Simulation summary

Crystal  Space group  System  Theory  off-center displacement of Li [Å]
wurtzite zinc oxide  P6$_3$mc, No. 186  Li replacing Zn (LiZn), charge -1  r2SCAN meta-GGA  0.00